Simulation summary

Task: estimate the GGA-PBE result for the orthorhombic NaLiO$_8$Cl$_2$ (010) surface [Amm2, no. 38] (t$_{film}$ = 10.2 Å).
Answer: EA 2.32 eV

In the lab, SnS2 (P-3m1) shows an ionisation energy of 6.44 eV (single crystal, 300 K, slight surface contamination, possible band bending, XPS).
Q: What does LDA+SOC give for an atomically thin sheet of 2H-SnS$_2$ [P-3m1, no. 164] (2 layers thick)?
A: The ionization energy is 6.90 eV.

Task: estimate the GGA-PBEsol result for the monoclinic AlIn$_5$As$_6$ (010) surface [Cm, no. 8] (t$_{film}$ = 12.7 Å).
Answer: EA 4.21 eV

Task: estimate the r²SCAN result for monoclinic InGa$_2$AlAs$_4$ [Cm, no. 8].
Answer: formation enthalpy -0.46 eV/atom